Computed values

Q: What does DFT-LDA give for a Ga_{Ge} center in Ti2GeN (R-3m, No. 166) (1 in 7)?
A: The density of states within about 0.4 eV of the Fermi level is 0.653 states/eV per atom.